Computed values

ωB97M-V//r2SCAN+rVV10 gives the reaction O-H* + HfCp(NMe2)3 → O-Hf(C5H5)(NMe2)2* + HNMe2 (HfCp(NMe2)3 = (cyclopentadienyl)tris(dimethylamido)hafnium) on OH-terminated monoclinic HfO2(-111) (2.3 terminal and 2.3 bridging OH nm⁻²) (1.31 nm² of surface per supercell) (remark: not checked against measurements) a final-state energy with products adsorbed, relative to reactants at infinite separation of -1.78 eV, an energy of the separated products relative to the separated reactants of -0.91 eV and a byproduct desorption energy, E_des of 0.87 eV.
optB88-vdW//r2SCAN+rVV10 predicts that the reaction [C6H9]* + RuO4 → [C6H9]O2RuO2* at a full inhibitor layer of 1-hexyne (bound by BuCCH → C6H9* + ½ H2; 6.3 per nm²), less one molecule per cell, on pristine Ru(0001) (1.57 nm² of surface per supercell) (remark: not checked against measurements) has a final-state energy with products adsorbed, relative to reactants at infinite separation of -2.14 eV.
HSE06-D3(BJ)//r2SCAN+rVV10 gives the reaction [C4H12NSi]* + RuCpEt(CO)2 → [C4H12NSi]Ru(C5H5)Et(CO)* + CO (RuCpEt(CO)2 = dicarbonyl(cyclopentadienyl)(ethyl)ruthenium) at a full inhibitor layer of bis(dimethylamino)dimethylsilane (bound by SiMe2(NMe2)2 + H* → SiC4H12N* + C2H7N; 2.1 per nm²), less one molecule per cell, on amorphous SiO2 with 4.1 OH per 100 Å² of surface (1.45 nm² of surface per supercell) (remark: not checked against measurements; one patch of a glass that a learned potential made; the reference layer relaxed to a lower form; the slab has a lower form) a final-state energy with products adsorbed, relative to reactants at infinite separation of 1.06 eV and an energy of the separated products relative to the separated reactants of 1.28 eV.
optB88-vdW//r2SCAN+rVV10 gives the reaction Ru(C6H6)(chd) → C12H13Ru* + H* (by C-H scission; Ru(C6H6)(chd) = (benzene)(1,3-cyclohexadiene)ruthenium) at a full inhibitor layer of aniline (bound by aniline → C6H6N* + ½ H2; 5.4 per nm²), less one molecule per cell, on pristine Cu(111) (1.48 nm² of surface per supercell) (remark: not checked against measurements; a surface atom is drawn up, over an unknown barrier) a final-state energy with products adsorbed, relative to reactants at infinite separation of 2.27 eV.
rev-vdW-DF2//r2SCAN+rVV10 predicts that the reaction [C5H4N]* + MoO2Cl2 → Cl* + [C5H4N]MoO2Cl* at a full inhibitor layer of pyridine (bound by pyridine → C5H4N* + ½ H2; 4.6 per nm²) on pristine Mo(110) (1.54 nm² of surface per supercell) (remark: not checked against measurements) has a final-state energy with products adsorbed, relative to reactants at infinite separation of -0.27 eV.
HSE06-D3(BJ)//r2SCAN+rVV10 gives the reaction MoF6 → MoF5(Cl)* + F* (in which the surface's Si-Cl bond parts, with what it took from the surface in brackets) on β-Si3N4(0001) terminated with 6.0 Cl/nm² and 6.0 NH/nm² (1.50 nm² of surface per supercell) (remark: not checked against measurements; a product has no bond to the surface, and might desorb) a final-state energy with products adsorbed, relative to reactants at infinite separation of -0.67 eV.
rev-vdW-DF2//r2SCAN+rVV10 gives the reaction Mo(NMe2)4 → Mo(NMe2)3* + NMe2* (Mo(NMe2)4 = tetrakis(dimethylamido)molybdenum) on amorphous WO3 with 4.1 OH per nm² (a model of tungsten's native oxide) (1.46 nm² cell) (remark: not checked against measurements; one patch of a glass that a learned potential made) a final-state energy with products adsorbed, relative to reactants at infinite separation of -1.85 eV.
r2SCAN+rVV10 predicts that the reaction O-H* + Ru(cymene)(chd) → O-Ru(cymene)(chd·H)* (Ru(cymene)(chd) = (1,3-cyclohexadiene)(p-cymene)ruthenium) on TiN(111) surface with a full O monolayer at bulk-continuation N sites, one in three O present as O-H (0.93 nm² of surface per supercell) (remark: not checked against measurements) has a final-state energy with products adsorbed, relative to reactants at infinite separation of -0.82 eV.